Computed values

| compound | space group | case | theory | remark | result |
|---|---|---|---|---|---|
| Ti5SiN8 | F-43m, no. 216 | (001) plane strained biaxially by -1% | PBEsol | - | CBM effective mass 0.23 m0 |
| Ga6SbBi5 | Cm, no. 8 | -4.5% axial strain in the [010] direction | BLYP | doubtful | strain energy E_s 10.83 meV per atom |
| In5GaTe2Se4 | - | 2D form, +3% equibiaxial in-plane strain | PBEsol | - | average distance from each atom to its closest neighbor 2.666 Å; thickness between the outermost atoms 5.403 Å; shortest Ga–neighbor distance in the first coordination shell 2.516 Å; distance from gallium to the furthest atom in its first coordination sphere 2.613 Å |
| Ga2AlP2Sb | P3m1, no. 156 | - | mBJ | - | CBM effective mass 0.14 m0 |